Computed values

With optB86b-vdW, we obtain for TaI3Br2 (P63/mmc, no. 194) an enthalpy of formation of -0.55 eV/atom.